Simulation summary

When a BaAuSbTe3(010) slab (space group P21/m) (8.9 Å thick film) is calculated with DFT-PBEsol, the electron affinity (EA) is 3.7 eV.

We ran DFT (r2SCAN) on neutral V_As in Ca2MgPAs (space group Cmc21) (calculated in a cell of 30 atoms) and found that its total magnetization of the cell is 1 μ_B and its largest on-site spin moment is 0.081 μ_B.

We ran hybrid DFT (HSE06) on a filled beta-Mn-type Mo3Pd2N(001) slab (5.1 Å thick film) (remark: doubtful: it includes the strain energy of another functional's geometry) and found that its surface energy is 2.8 J m-2.

When a neutral Zn vacancy in Mg2Cd2ZnTe5 (space group I-4m2) (50-atom cell, from the pure elements) is calculated with DFT-PBEsol (remark: doubtful), the E_f is 2.7 eV.

We ran DFT (r2SCAN) on neutral V_Ca (4-fold site) in Ca3Pd2 (space group R-3) (calculated in a cell of 30 atoms) and found that its DOS within ~0.4 eV of EF is 0.414 states/eV per atom.

When Cl substituting for O (3-fold site) in Sr2Ta2O7 (space group C2/m) (1 in 21) is calculated with optB86b-vdW, the total magnetization of the cell is 1.002 μ_B.

We ran hybrid DFT (HSE06) on neutral H_i in Sc6RuP2 (space group P31m) (27-atom supercell, referenced to the pure elements) (remark: doubtful: it includes the strain energy of another functional's geometry) and found that its E_f is -1.0 eV.

We ran rigid-ion Morse (force field) on the (10-10) surface of Al2O3 (space group P63/mmc) (7.8 Å film) and found that its surface energy is 2.5 J m-2. Experimentally, Al2O3 (phase not stated) has a mean surface energy of 0.905 J/m² (polycrystal).